Task: estimate the r²SCAN result for trigonal TiMo₂C₃ (P-3m1, No. 164).
Answer: calculated density 7.46 g/cm3, decomposition energy ΔEd (compound minus competing phases) 146 meV atom⁻¹, E_coh 6.75 eV per atom and density of states at the Fermi level 0.54 per eV per atom